Computed values

* gallium- and lutetium-codoped wurtzite AlN, with 8.33% and 8.33% of cation sites occupied, respectively, stress-free, one quasi-random Al40Ga4Lu4N48 cell: r²SCAN+rVV10 ρ 4.338 g/cm^3, effective polar phonon frequency perpendicular to the c axis 640 cm-1, effective IR-active phonon frequency for E ∥ c 581 cm-1
* amorphous MoO3 with 4.1 OH per nm² (a model of molybdenum's native oxide), reaction [C2H5O]* + MoCl5 → Cl* + [C2H5O]MoCl4 at a full inhibitor layer of ethanol (bound by EtOH + OH* → C2H5O* + H2O; 3.4 per nm²), 1.46 nm² cell: rev-vdW-DF2//r²SCAN+rVV10 (remark: not checked against measurements; from a constrained structure, not a true saddle; one patch of a glass that a learned potential made; the products lie above the transition state) transition-state energy relative to the separated reactants -0.64 eV
* LaScO3 (perovskite), (001) film at 0% biaxial strain, space group Pnma, pseudocubic axes a ≤ b, single domain at 0 K and fixed strain: LDA (remark: not checked against measurements) secant permittivity along the film normal between ±1 MV/cm 29.5, out-of-plane ΔP at 1 MV/cm 2.52 μC/cm2, energy-storage density W at 1 MV/cm normal to the film 1.26 J/cm³
* Re in P63/mmc, hexagonal, vacancy-mediated migration of silver, on Re's site, paired with a vacancy of Re: RPBE on r²SCAN geometries (remark: the same calculation in r2SCAN missed its lab check on differences between solutes) Q with thermal equilibrium vacancies 4.58 eV, Q at fixed vacancy concentration 1.46 eV